formula, case, method, longest C-H bond length in the molecule [Å], "mean outward in-plane relaxation of the nearest atoms around the opening, away from the guest [Å]", maximum atomic displacement in the sheet [Å], strain energy of the sheet [eV], net magnetic moment [μB]
"one CH₄ molecule on free-standing nanoporous monolayer h-BN (one six-atom ring removed, 6 rim atoms each terminated by one H)", at the saddle point for passage through the sheet, r2SCAN+rVV10, 1.085, 0.20, 1.70, 1.11, 0.00